formula; symmetry; case; functional; remark; result
gas-phase dissociative ionization e⁻ + iPrOH → (CH3)2COH⁺ + H + 2 e⁻; -; parent molecule: isopropanol; ωB97M-V//ωB97X-D3(BJ); -; thermochemical threshold at 0 K 9.98 eV
a-InGaZnO4 (cooling rate 3 K/ps); -; "O atom (of a hydroxyl; neighbours In at 2.12 Å (which has 6 O), In at 2.14 Å (6 O); H at 0.980 Å; 0.98 Å from the defect) at interstitial H (charge +1; as a hydroxyl; nearest metals Ga at 2.5 Å, Ga at 2.5 Å, In at 2.7 Å, In at 2.7 Å and In at 3.0 Å)"; LAK on r2SCAN geometries; "such values missed their lab check; a learned potential made the glass"; "¹⁷O quadrupolar coupling constant C_Q -6.21 MHz; asymmetry parameter η of the electric field gradient tensor 0.72"
amorphous 5:1:3 indium-gallium-zinc oxide; -; Zn atom (bonded to 4 O at 1.87 to 2.00 Å), no defects, quench #2; r2SCAN with semicore states; "such values missed their lab check; a learned potential made the glass"; ⁶⁷Zn quadrupole coupling C_Q (eQV_zz/h) -23.2 MHz
anatase TiO2; I41/amd; Bi_Ti, charge state +1; r2SCAN; -; "average net Bader charge of 4 oxygen atoms at a distance of 2.0 Å from the defect centre -1.15 e; average net Bader charge of 2 oxygen atoms at a distance of 2.1 Å from the defect centre -1.14 e; average net Bader charge of 4 titanium atoms at a distance of 3.2 Å from the defect centre 2.32 e; average net Bader charge of 4 titanium atoms at a distance of 3.9 Å from the defect centre 2.33 e; Q_O (Bader, single atom at r = 3.9 Å from the defect centre) -1.16 e; average net Bader charge of 2 oxygen atoms at a distance of 4.8 Å from the defect centre -1.16 e"